Calculated properties

Au10 Ba1 Sr1 (space group P6/mmm, no. 191) was studied in DFT-PBE (remark: doubtful: it includes the strain energy of another functional's geometry), where its energy of mixing from BaAu5 and SrAu5 in the P6/mmm structure equals 1.000 meV/atom.